DFT results

DFT-r2SCAN gives 1.3×10²¹ cm⁻³ V-doped SiC (polytype 4H, P63mc, C-site dopant fraction 2.78%) (periodic array of neutral dopants, site beside 4 Si (hexagonal), at the undoped r2SCAN lattice, site symmetry m) (remark: not checked against measurements; another form is close in energy, and other methods may prefer it) a mean NN distance dNN of V of 2.325 Å, a minimum nearest-neighbor bond length d_min of V of 2.130 Å, a longest bond length around V of 2.776 Å, a V displacement from the substitutional site of 1.21 Å, a total spin moment per impurity of 1 Bohr magnetons and a mean NN distance dNN of the replaced atom (undoped host) of 1.886 Å.
DFT-r2SCAN gives ZnO (P63mc) at a doping level of 1.2×10²¹ cm⁻³ (2.78% substitution of Zn by V) (ordered doping, neutral 3m-symmetry centers, lattice parameters constrained to those of the undoped r2SCAN crystal) (remark: not checked against measurements) a mean NN distance dNN of V of 1.916 Å, a minimum nearest-neighbor bond length d_min of V of 1.912 Å, a longest bond length around V of 1.929 Å, a V displacement from the substitutional site of 0.04 Å, a total spin moment per impurity of 2.06 Bohr magnetons and a mean NN distance dNN of the replaced atom (undoped host) of 1.973 Å.